DFT-r2SCAN gives niobium diffusion in the Ru lattice (remark: this method missed its lab check) an energy of the substitutional Nb above the most stable state of Nb there of 0.00 eV and an energy of the pair of substitutional Nb and a vacancy on Ru sites above the most stable state of Nb there of 2.68 eV.